{"compound": "orthorhombic CaBa₃O₄", "space_group": "Cmmm", "method": "DFT (PBEsol)", "lowest ω_opt(Γ) (< 0 if imaginary) [cm⁻¹]": -114.8, "mean electronic dielectric constant ε_∞": 4.264, "direction-averaged n(0)": 2.065}
{"compound": "AuAsTe4", "space_group": "C2/m", "method": "PET-OMat-S (machine-learned potential)", "lowest ω_opt(Γ) (< 0 if imaginary) [cm⁻¹]": 33.07}